First-principles data

Task: estimate the r2SCAN result for trigonal BaSrV4N8 (#162).
Answer: per-axis rms displacement of Ba atoms from equilibrium at 0 K 0.038 Å, per-axis rms displacement of Sr atoms from equilibrium at 0 K 0.043 Å, per-axis rms displacement of V atoms from equilibrium at 0 K 0.037 Å and per-axis rms displacement of N atoms from equilibrium at 0 K 0.060 Å

Task: estimate the r2SCAN+rVV10 result for hexagonal LiMnO4·3H2O (#186).
Answer: per-axis rms displacement of Li atoms from equilibrium at 0 K 0.090 Å, per-axis rms displacement of Mn atoms from equilibrium at 0 K 0.046 Å, per-axis rms displacement of O atoms from equilibrium at 0 K 0.073 Å and per-axis rms displacement of H atoms from equilibrium at 0 K 0.154 Å

Q: What does r2SCAN give for triclinic AgRh(PO4)2 (#2)?
A: The per-axis rms displacement of Ag atoms from equilibrium at 0 K is 0.041 Å, the per-axis rms displacement of Rh atoms from equilibrium at 0 K is 0.030 Å, the per-axis rms displacement of P atoms from equilibrium at 0 K is 0.040 Å and the per-axis rms displacement of O atoms from equilibrium at 0 K is 0.058 Å.

Q: What does r2SCAN give for monoclinic Ga2AlCrS6 (#15)?
A: The per-axis rms displacement of Ga atoms from equilibrium at 0 K is 0.042 Å, the per-axis rms displacement of Al atoms from equilibrium at 0 K is 0.053 Å, the per-axis rms displacement of Cr atoms from equilibrium at 0 K is 0.041 Å and the per-axis rms displacement of S atoms from equilibrium at 0 K is 0.051 Å.

Q: What does r2SCAN give for tetragonal holmium oxide chloride (#129)?
A: The per-axis rms displacement of Ho atoms from equilibrium at 0 K is 0.031 Å, the per-axis rms displacement of O atoms from equilibrium at 0 K is 0.052 Å and the per-axis rms displacement of Cl atoms from equilibrium at 0 K is 0.057 Å.

Task: estimate the r2SCAN+U result for rhombohedral Mn6SbO12 (#148).
Answer: per-axis rms displacement of Mn atoms from equilibrium at 0 K 0.039 Å, per-axis rms displacement of Sb atoms from equilibrium at 0 K 0.029 Å and per-axis rms displacement of O atoms from equilibrium at 0 K 0.057 Å

Task: estimate the r2SCAN result for garnet-type Sr3In2Ge3O12.
Answer: per-axis rms displacement of Sr atoms from equilibrium at 0 K 0.038 Å, per-axis rms displacement of In atoms from equilibrium at 0 K 0.033 Å, per-axis rms displacement of Ge atoms from equilibrium at 0 K 0.034 Å and per-axis rms displacement of O atoms from equilibrium at 0 K 0.055 Å

Task: estimate the r2SCAN+U result for alpha-PbO2-type manganese difluoride.
Answer: per-axis rms displacement of Mn atoms from equilibrium at 0 K 0.046 Å and per-axis rms displacement of F atoms from equilibrium at 0 K 0.067 Å

Task: estimate the r2SCAN result for B2 YbRh.
Answer: per-axis rms displacement of Yb atoms from equilibrium at 0 K 0.033 Å and per-axis rms displacement of Rh atoms from equilibrium at 0 K 0.039 Å

Task: estimate the r2SCAN result for cubic CuCo4InSe8 (#216).
Answer: per-axis rms displacement of Cu atoms from equilibrium at 0 K 0.050 Å, per-axis rms displacement of Co atoms from equilibrium at 0 K 0.038 Å, per-axis rms displacement of In atoms from equilibrium at 0 K 0.037 Å and per-axis rms displacement of Se atoms from equilibrium at 0 K 0.038 Å

Task: estimate the r2SCAN result for PbFCl-type yttrium sulfide fluoride.
Answer: per-axis rms displacement of Y atoms from equilibrium at 0 K 0.037 Å, per-axis rms displacement of S atoms from equilibrium at 0 K 0.047 Å and per-axis rms displacement of F atoms from equilibrium at 0 K 0.060 Å

Q: What does r2SCAN give for cubic Ru2VGa (#225)?
A: The per-axis rms displacement of Ru atoms from equilibrium at 0 K is 0.031 Å, the per-axis rms displacement of V atoms from equilibrium at 0 K is 0.040 Å and the per-axis rms displacement of Ga atoms from equilibrium at 0 K is 0.036 Å.